Calculations on solute P at the coherent Ir(111)/Ru(0001) heterointerface (areal solute density 1/0.77 nm⁻², commensurate 1:1 surface cells, θ = 0°, ε(Ru) = 0.5%, 0.5%) with PBEsol (remark: the same calculation in r2SCAN missed its lab check; an idealized interface, with no sites tried inside the Ru; the conductor would break within itself first) yield a Rice-Wang change in the work of separation per solute atom (negative if embrittling) (solute on the Ru fracture surface) of -3.23 eV.

With RPBE, we obtain for nickel solute at the Σ9 (221)[1-10] coincidence-site-lattice symmetric tilt boundary in bcc molybdenum (0.89 nm² per solute atom) (remark: only its sign in r2SCAN was checked against measurements) a Rice-Wang change in the work of separation per solute atom (negative if embrittling) (solute at its most stable site on either fracture surface) of 0.33 eV.

With RPBE, we obtain for substitutional Al on Si sites at the (114)[1-10] symmetric tilt grain boundary of C11b-MoSi2 (0.81 nm² per solute atom) (remark: not checked against measurements; the fracture surfaces are metastable) a Rice-Wang change in the work of separation per solute atom (negative if embrittling) (solute at its most stable site on either fracture surface) of 0.00 eV.

Calculations on Nb-doped Σ3 (112)[1-10] symmetric tilt grain boundary of fcc Cu (0.63 nm² per solute atom) with PBEsol (remark: only its sign in r2SCAN was checked against measurements) yield a Rice-Wang change in the work of separation per solute atom (negative if embrittling) (solute at its most stable site on either fracture surface) of 0.20 eV.

With r2SCAN, we obtain for zinc at the Σ5 (001) twist grain boundary in face-centered cubic iridium (0.74 nm² per solute atom) (remark: only its sign was checked against measurements) a Rice-Wang change in the work of separation per solute atom (negative if embrittling) (solute left where the cleavage finds it) of -0.49 eV and a change in the work of separation per area (solute left where the cleavage finds it) of -0.11 J/m².

With PBEsol, we obtain for Y segregated to the coincidence interface between Mo(110) and TiN(001) (one solute per 0.84 nm² of interface, lattice-matched at 12:10 surface cells with a 26.2° twist, mismatch strain of -1.9% and -4.1% taken up by TiN) (remark: the same calculation in r2SCAN missed its lab check; an idealized interface, with no sites tried inside the TiN; the fracture surfaces are metastable) a Rice-Wang change in the work of separation per solute atom (negative if embrittling) (solute on the TiN fracture surface) of 1.95 eV.

Calculations on chlorine substituting for copper at the coincidence interface between Al-terminated θ-CuAl2(001) and N-terminated WC-type TaN(0001) (one solute per 1.08 nm² of interface, lattice-matched at 3:15 surface cells with a 15° twist, mismatch strain of 0.1% and -3.7% taken up by TaN) with r2SCAN (remark: this method missed its lab check; an idealized interface, with no sites tried inside the TaN; the fracture surfaces are metastable; may depend strongly on the coverage; the conductor would break within itself first) yield a Rice-Wang change in the work of separation per solute atom (negative if embrittling) (solute on the CuAl2 fracture surface) of -1.98 eV and a change in the work of separation per area (solute on the CuAl2 fracture surface) of -0.29 J/m².

With RPBE, we obtain for Cr at the coincidence interface of Cu(111) with Ti-terminated TiN(111) (one solute atom per 0.66 nm², matched at 4:3 surface cells, rotated by 30°, TiN strained by -2.4% and -2.4%) (remark: the same calculation in r2SCAN missed its lab check; an idealized interface, with no sites tried inside the TiN; the conductor would break within itself first) a Rice-Wang change in the work of separation per solute atom (negative if embrittling) (solute on the TiN fracture surface) of 0.20 eV.

Calculations on substitutional Zn on the Al site at the coincidence-site interface of Al-terminated θ-CuAl2(001) and TiN(001) (one solute per 0.72 nm² of interface, lattice-matched at 1:4 surface cells with a 0° twist, mismatch strain of 0.3% and 0.3% taken up by TiN) with PBEsol (remark: the same calculation in r2SCAN missed its lab check; an idealized interface, with no sites tried inside the TiN) yield a Rice-Wang change in the work of separation per solute atom (negative if embrittling) (solute on the TiN fracture surface) of 1.75 eV.

With r2SCAN, we obtain for F in an interstitial site at the commensurate MoSi2(110)/TiN(111) interface, MoSi2 in its tetragonal form and TiN with N termination (one solute per 0.71 nm² of interface, lattice-matched at 4:9 surface cells with a 0.1° twist, mismatch strain of 0.9% and 0.6% taken up by TiN) (remark: this method missed its lab check; an idealized interface, with no sites tried inside the TiN; the fracture surfaces are metastable) a Rice-Wang change in the work of separation per solute atom (negative if embrittling) (solute on the MoSi2 fracture surface) of -2.08 eV and a change in the work of separation per area (solute on the MoSi2 fracture surface) of -0.47 J/m².

With RPBE, we obtain for germanium at the Σ5 (001) twist grain boundary in face-centered cubic rhodium (0.72 nm² per solute atom) (remark: only its sign in r2SCAN was checked against measurements) a Rice-Wang change in the work of separation per solute atom (negative if embrittling) (solute at its most stable site on either fracture surface) of -0.56 eV.

With rev-vdW-DF2, we obtain for Ru substituting for Cu at the coincidence interface of Al-terminated θ-CuAl2(001) with two sheets of graphene (one solute atom per 1.08 nm², matched at 3:20 surface cells, rotated by 15°, graphene strained by 3.5% and -0.4%) (remark: the same calculation in r2SCAN missed its lab check; an idealized interface, with no sites tried inside the graphene) a Rice-Wang change in the work of separation per solute atom (negative if embrittling) (solute on the CuAl2 fracture surface) of 0.00 eV.